Compound	Symmetry	Case	Method	Result	measured
Ta₈WOsSb₂	P4̄m2	-	r2SCAN+rVV10	bulk modulus 226 GPa	-
NaSbO₂	Pca2₁	-	r2SCAN+rVV10	density 4.41 g/cm³; energy above competing phases 21 meV/atom; cohesive energy 4.04 eV/atom	-
YBeSi₂	Cmcm	start: r²SCAN	G0W0@r2SCAN	lifetime of electrons at 2 eV by G0W0 10.3 fs; inelastic mean free path of electrons at 2 eV by G0W0 6.9 nm; lifetime of holes at 2 eV by G0W0 12.9 fs; inelastic mean free path of holes at 2 eV by G0W0 8.0 nm; inelastic mean free path of electrons at 5 eV by G0W0 1.2 nm	-
Cs₂ZnSiTe₄	C2/c	temperature: 300	Boltzmann equation in PET-MAD, on a structure that the potential relaxed and DFT didn't	share of the lattice thermal conductivity that is tunnelling between modes at 300 K by the Boltzmann equation in a learned potential 30.04 %; share of the heat-carrying phonons' scattering that is by four-phonon collisions at 300 K by the Boltzmann equation in a learned potential 9.7 %; free path beyond which half of the heat is carried at 300 K by the Boltzmann equation in a learned potential 18.6 nm; lattice thermal conductivity along a at 300 K by the Boltzmann equation in a learned potential 0.41 W/(m K); lattice thermal conductivity along b at 300 K by the Boltzmann equation in a learned potential 0.40 W/(m K); lattice thermal conductivity along c at 300 K by the Boltzmann equation in a learned potential 0.25 W/(m K)	-
TiVOs₆B₁₆	Amm2	-	r2SCAN meta-GGA	computed band gap 0.00 eV	-
BaY2Si2O8	P3	-	r2SCAN meta-GGA	density 4.27 g/cm³; energy above competing phases 120 meV/atom; cohesive energy 6.62 eV/atom	-
ZrS2	P-3m1	-	HSE06 hybrid DFT	computed least direct gap 2.36 eV	-
Sc6Os6Ge3SiB2	P-6	(10-10) surface	r2SCAN meta-GGA	surface energy 2.16 J/m²	-
pyrophanite (MnTiO₃)	-	-	r2SCAN+U	density 4.59 g/cm³; energy above competing phases -32 meV/atom	density 4.54 g/cm³ (pyrophanite, specific gravity of mineral)
Rb₁₂Ba₆O	R3̄	-	r2SCAN meta-GGA	energy of formation -0.16 eV per atom	-
AlAs₃Te₆	Pm	-	HSEsol	computed least direct gap 0.87 eV; computed band gap with spin-orbit coupling 0.39 eV; density 6.13 g/cm³; energy above competing phases 18 meV/atom	-
HfZrO4	Cmmm	-	PBE0	net moment 0.00 μB per atom	-